- loss of one H atom from adsorbed CH₂CHCHCH to the Ir(100) surface, leaving CH₂CHCCH* and H*: harmonic transition-state theory on rev-vdW-DF2 (remark: this method missed its lab check on barriers) log₁₀ of the forward rate constant kf (s⁻¹) at 200 °C 10.6, log₁₀ of the forward rate constant kf (s⁻¹) at 300 °C 11.0, log₁₀ of the forward rate constant kf (s⁻¹) at 400 °C 11.3, log10 of the reverse rate constant in s⁻¹ at 300 °C, per site at unit coverages 6.6
- the reaction Ru(CH2CHCHCH2)(CO)3* + O* → Ru(CH2CHCHCH2)(CO)2* + CO2* on Ru(0001): harmonic transition-state theory on rev-vdW-DF2 (remark: this method missed its lab check on barriers; a ligand is bound by another atom than usual; the saddle is only one stage's, and another may be higher; DFT didn't follow the whole path) log10(kf/s⁻¹) at 200 °C, per site at unit coverages -10.6, log10(kf/s⁻¹) at 300 °C, per site at unit coverages -6.3, log10(kf/s⁻¹) at 400 °C, per site at unit coverages -3.4
- the reaction cyclo[C(CHCH2)CHCHCHCH]* → cyclo[C(CHCH)CHCHCHCH]* + H* on Rh(100): harmonic transition-state theory on rev-vdW-DF2 (remark: this method missed its lab check on barriers) log₁₀ of the forward rate constant kf (s⁻¹) at 200 °C 8.7, log₁₀ of the forward rate constant kf (s⁻¹) at 300 °C 9.5, log₁₀ of the forward rate constant kf (s⁻¹) at 400 °C 10.0, log10 of the reverse rate constant in s⁻¹ at 300 °C, per site at unit coverages 8.5
- reaction MoO2(acac)2* → MoO2(CH3C(O)CC(CH3)O)(acac)* + H* on Mo(110) precovered with 1.7 acac per nm², 1.75 nm² cell, acac: acetylacetonate: harmonic transition-state theory on rev-vdW-DF2 (remark: this method missed its lab check on clean surfaces' barriers; the barrier may be too high, as the path starts above the reactants' lowest state; the layer rearranges into a higher form than its reference, and a lower one may exist; the search may have missed a lower arrangement of the layer; may be too fast, as any rise to the separated fragments isn't counted) log₁₀ of the forward rate constant kf (s⁻¹) at 200 °C 5.4, log₁₀ of the forward rate constant kf (s⁻¹) at 300 °C 6.8, log₁₀ of the forward rate constant kf (s⁻¹) at 400 °C 7.8, log10 of the probability of reaction per impinging gas molecule at 300 °C, provided the layer does not block it 0.0
- the reaction tmeda* → CH3N(CH2)CH2CH2N(CH3)CH3* + H* on Al-terminated NiAl(100), tmeda: tetramethylethylenediamine: harmonic transition-state theory on rev-vdW-DF2 (remark: this method missed its lab check on barriers) log₁₀ of the forward rate constant kf (s⁻¹) at 200 °C 2.1, log₁₀ of the forward rate constant kf (s⁻¹) at 300 °C 4.0, log₁₀ of the forward rate constant kf (s⁻¹) at 400 °C 5.4, log10 of the reverse rate constant in s⁻¹ at 300 °C, per site at unit coverages -2.9, log10 of the reactive sticking probability at 300 °C -0.9